{"formula": "HfO2", "sg": "P42/nmc", "case": "N on O's site", "xc": "HSE06 hybrid DFT", "distance from the N atom to its nearest neighbour, O (charge +5) [Å]": 1.23, "displacement of the N atom from the lattice site (charge +5) [Å]": 1.29, "distance from the N atom to its nearest neighbour, O (charge +4) [Å]": 1.33, "displacement of the N atom from the lattice site (charge +4) [Å]": 0.31, "distance from the N atom to its nearest neighbour, O (charge +3) [Å]": 1.39, "displacement of the N atom from the lattice site (charge +3) [Å]": 1.50}
{"formula": "HfZrO4", "sg": "P-1", "case": "N on O's site, an ordered alloy, on the 2i site with 1 Hf + 2 Zr + 1 O neighbours at a mean 2.20 Å", "xc": "HSE06 hybrid DFT", "distance from the N atom to its nearest neighbour, O (charge +1) [Å]": 1.48, "displacement of the N atom from the lattice site (charge +1) [Å]": 0.57, "distance from the N atom to its nearest neighbour, Hf (charge 0) [Å]": 2.11, "displacement of the N atom from the lattice site (charge 0) [Å]": 0.04, "distance from the N atom to its nearest neighbour, Zr (charge -1) [Å]": 2.00, "displacement of the N atom from the lattice site (charge -1) [Å]": 0.03}